Calculated properties

* amorphous InGaZnO4 with a low mass density of 5.53 g cm⁻³, O atom (of a hydroxyl; neighbours Zn at 2.01 Å (which has 4 O), Ga at 2.09 Å (5 O), In at 2.25 Å (6 O); H at 0.990 Å; 0.99 Å from the defect) at interstitial H (charge -1; as a hydroxyl; nearest metals Zn at 2.4 Å, Ga at 2.4 Å, Ga at 2.5 Å, Ga at 2.6 Å and In at 2.7 Å): r2SCAN (remark: such values missed their lab check; a learned potential made the glass; metals trap two of the electrons, and in HSE06 such forms are almost never as stable as charge +1; includes a lasting rearrangement of the glass) nuclear quadrupole coupling constant C_Q of ¹⁷O -3.92 MHz, electric-field-gradient (EFG) asymmetry η 0.35